Calculations on Y2Rh (space group R-3m) (on the lattice of La2Rh) with DFT-LDA yield a density of states within about 0.2 eV of the Fermi level of 0.873 states/eV per atom and a mean Fermi velocity of 3.357 10⁵ m/s. With HISS, we obtain for CaLaZn4 (space group Imm2) a density of states within about 0.2 eV of the Fermi level of 0.546 states/eV per atom. With r²SCAN, we obtain for BAl4AsSb4 (space group R3m) a density of states within about 0.2 eV of the Fermi level of 0.057 states/eV per atom. With LAK, we obtain for HfZr4Cu (space group P4/mmm) a density of states within about 0.2 eV of the Fermi level of 1.043 states/eV per atom. With r²SCAN, we obtain for Ba5Mg (space group P-62m) a density of states within about 0.2 eV of the Fermi level of 1.307 states/eV per atom, a Drude plasma energy (mean over directions) of 1.720 eV, a Drude plasma energy (in the basal plane) of 1.822 eV, a Drude plasma energy (along c) of 1.496 eV, a resistivity times mean free path, ρλ (mean over directions) of 42.75 10⁻¹⁶ Ω m² and a resistivity times mean free path, ρλ (in the basal plane) of 40.93 10⁻¹⁶ Ω m². Calculations on ordered Hf0.5Zr0.5RuSn (space group P-4m2) with HSE yield a density of states within about 0.2 eV of the Fermi level of 1.262 states/eV per atom. With r²SCAN, we obtain for TiCoPtGa (space group I-4m2) (under 2 GPa) a density of states within about 0.2 eV of the Fermi level of 0.281 states/eV per atom and a mean Fermi velocity of 2.643 10⁵ m/s. With vdW-DF3-opt1, we obtain for Cr2In (space group I4/mmm) a density of states within about 0.2 eV of the Fermi level of 0.892 states/eV per atom and a mean Fermi velocity of 2.937 10⁵ m/s. Calculations on Ti3Mo2Pt (space group P4/mmm) (at 2 GPa) with MS2 yield a density of states within about 0.2 eV of the Fermi level of 1.008 states/eV per atom. Calculations on RhPd (space group P4/mmm) (same cell size and shape as RhNi) with GGA-PBEsol yield a density of states within about 0.2 eV of the Fermi level of 1.263 states/eV per atom, a mean Fermi velocity of 4.571 10⁵ m/s, a Drude plasma energy (mean over directions) of 9.460 eV, a Drude plasma energy (in the basal plane) of 9.419 eV, a Drude plasma energy (along c) of 9.540 eV and a resistivity times mean free path, ρλ (mean over directions) of 3.473 10⁻¹⁶ Ω m². Calculations on SrPdAl3 (space group I4mm) with DFT-LDA yield a density of states within about 0.2 eV of the Fermi level of 0.457 states/eV per atom. With HSE, we obtain for scandium monotelluride (space group P4/nmm) a density of states within about 0.2 eV of the Fermi level of 0.517 states/eV per atom and a mean Fermi velocity of 4.526 10⁵ m/s. With r²SCAN, we obtain for MoAu3 (space group R-3m) a density of states within about 0.2 eV of the Fermi level of 0.661 states/eV per atom and a mean Fermi velocity of 5.299 10⁵ m/s. With BEEF-vdW, we obtain for Sr2PdPtCd6 (space group Amm2) (remark: doubtful) a density of states within about 0.2 eV of the Fermi level of 0.503 states/eV per atom. Calculations on Rh2CuPb (space group Fm-3m) with r2SCAN+SOC yield a density of states within about 0.2 eV of the Fermi level of 0.384 states/eV per atom and a mean Fermi velocity of 5.182 10⁵ m/s. With M06-SX, we obtain for ZrPt2S2Te4 (space group P3m1) a density of states within about 0.2 eV of the Fermi level of 0.163 states/eV per atom.